According to r2SCAN, KTi2Mo7S18 (P-6m2, hexagonal) (remark: the magnetic order is undecided) has a maximum local magnetic moment of 0.10 μ_B, a volume magnetization μ_0M of 0.01 T, a magnitude of the spin polarisation of the Fermi-level density of states of 13 % and an energy of the lowest non-ferromagnetic order relative to the ferromagnetic state of 1 meV per magnetic atom.
According to r2SCAN, Sr2CoRuO6 (C2/m, monoclinic) has a maximum local magnetic moment of 2.83 μ_B, a volume magnetization μ_0M of 0.00 T and an energy of the lowest non-ferromagnetic order relative to the ferromagnetic state of -62 meV per magnetic atom.
At the r2SCAN level, MnTi3O6 (R-3, rhombohedral) shows a maximum local magnetic moment of 4.03 μ_B, a volume magnetization μ_0M of 0.00 T, a magnitude of the spin polarisation of the Fermi-level density of states of 0.00 % and an energy of the lowest non-ferromagnetic order relative to the ferromagnetic state of -36 meV per magnetic atom.
At the r2SCAN level, CsIr2O6 (Fd-3m) (remark: the magnetic order is undecided) shows a maximum local magnetic moment of 0.42 μ_B, a volume magnetization μ_0M of 0.00 T, a magnitude of the spin polarisation of the Fermi-level density of states of 0.00 % and an energy of the lowest non-ferromagnetic order relative to the ferromagnetic state of -2 meV per magnetic atom.
According to r2SCAN, La3Tl (Pm-3m, cubic) (remark: the magnetic order is undecided) has a maximum local magnetic moment of 0.23 μ_B, a volume magnetization μ_0M of 0.09 T, a magnitude of the spin polarisation of the Fermi-level density of states of 17 % and an energy of the lowest non-ferromagnetic order relative to the ferromagnetic state of 3 meV per magnetic atom.
According to r2SCAN, CuMnS2 (C2/m, monoclinic) has a maximum local magnetic moment of 4.03 μ_B, a volume magnetization μ_0M of 0.75 T and a magnitude of the spin polarisation of the Fermi-level density of states of 100 %.
According to r2SCAN+U+rVV10, CuMoO4 (copper molybdate) (Imma, orthorhombic) has a maximum local magnetic moment of 0.74 μ_B, a volume magnetization μ_0M of 0.00 T and an energy of the lowest non-ferromagnetic order relative to the ferromagnetic state of -3 meV per magnetic atom.
According to r2SCAN, Zr3Al (Pm-3n, cubic) (remark: the magnetic order is undecided) has a maximum local magnetic moment of 0.06 μ_B, a volume magnetization μ_0M of 0.05 T, a magnitude of the spin polarisation of the Fermi-level density of states of 36 % and an energy of the lowest non-ferromagnetic order relative to the ferromagnetic state of 2 meV per magnetic atom.